Computed values

Compound & Symmetry & Functional & Calculated band gap [eV] \\
\hline
CsRb2Ag3BiSb & No. 160 & HSE06 & 1.7 \\